Simulation summary

* gas-phase dissociation TiMe → Ti + CH3: PBE0-D3(BJ)//ωB97X-D3(BJ) (remark: not checked against measurements; a ground state's spin is unsure) bond dissociation energy at 0 K 2.48 eV
* tetragonal (P42/nmc) Hf0.5Zr0.5O2 with Ca on 3.12% of the cation sites and compensating vacancies on 1.56% of the O sites, clamped to the polar phase's (001) plane at -2% biaxial strain, in its own lowest orientation, one quasi-random Zr16Hf15CaO63 cell: r²SCAN (remark: the same calculation in r2SCAN+rVV10 missed its lab check) energy relative to the polar Pca21 film 33.6 meV per formula unit
* adsorbate-free Si(001)-(2×1) strained biaxially by +1.5% in the surface plane, reaction SiH4(g) → SiH3* + H* (dissociative adsorption) at the two atoms of one dimer (bare Si and bare Si), A = 2.44 nm² per surface cell: rev-vdW-DF2//r²SCAN+rVV10 (remark: r2SCAN+rVV10 missed its lab check on barriers) activation barrier (from the adsorbed state) 0.25 eV, transition-state energy (relative to the separated reactants) -0.10 eV, reverse barrier 1.92 eV
* monoclinic As₂Se₃ [P2₁/c], B_As center, 4e site, 3 × Se at avg. 2.42 Å, all Δμ = 0 vs. the pure elements: r²SCAN+rVV10 with HSE06 band edges (remark: not checked against measurements) formation energy with Fermi level in mid gap 0.65 eV, most stable charge with Fermi level in mid gap 0.00 e